Calculated properties

HfZrO4 [Cmmm], Fe on Hf's site by HSE06 (remark: this method missed its lab check on levels) -> zero-phonon energy for hole capture at a centre of charge -2 3.05 eV, Franck-Condon shift d$_{FC}$ for capture of a hole by a center of charge -2 1.07 eV, average phonon energy ⟨ħω⟩ for hole trapping at a defect of charge -2 72 meV, lower-bound estimate of the Huang–Rhys parameter S for hole trapping in charge state -2 14.9, ΔE$_b$ (classical, nonradiative hole capture, q = -2) 0.92 eV, PL band maximum ħω_max for radiative capture of a VBM hole in charge state -2 1.98 eV
cubic Y2O3 [Ia-3], B on Y's site, on the 8a site with 6 O neighbours at a mean 2.28 Å by HSE06 -> E$_{ZPL}$ (electron capture, initial charge +1) 4.65 eV, d$_{FC}$ (electron capture, initial charge state +1) 1.29 eV, average phonon energy ⟨ħω⟩ for electron trapping at a defect of charge +1 48 meV, lower bound on the HR factor for electron capture at charge +1 26.7, classical CC-diagram barrier to nonradiative electron trapping by a defect of charge +1 2.19 eV, PL peak position for radiative electron capture by the +1 charge state 3.36 eV
o-hafnia [Pca2$_1$], hafnium-site rhenium ($\mathrm{Re_{Hf}}$) by DD-RSH-CAM -> E$_{ZPL}$ (electron capture, initial charge +1) 3.66 eV, d$_{FC}$ (electron capture, initial charge state +1) 1.80 eV, average phonon energy ⟨ħω⟩ for electron trapping at a defect of charge +1 64 meV, lower bound on the HR factor for electron capture at charge +1 28.1, classical CC-diagram barrier to nonradiative electron trapping by a defect of charge +1 0.48 eV, PL peak position for radiative electron capture by the +1 charge state 1.85 eV
rhombohedral aluminium fluoride, aluminum-site arsenic ($\mathrm{As_{Al}}$) by DD-RSH-CAM -> zero-phonon energy for hole capture at a centre of charge -1 11.93 eV, Franck-Condon shift d$_{FC}$ for capture of a hole by a center of charge -1 2.78 eV, average phonon energy ⟨ħω⟩ for hole trapping at a defect of charge -1 55 meV, lower-bound estimate of the Huang–Rhys parameter S for hole trapping in charge state -1 50.7, ΔE$_b$ (classical, nonradiative hole capture, q = -1) 7.53 eV, PL band maximum ħω_max for radiative capture of a VBM hole in charge state -1 9.15 eV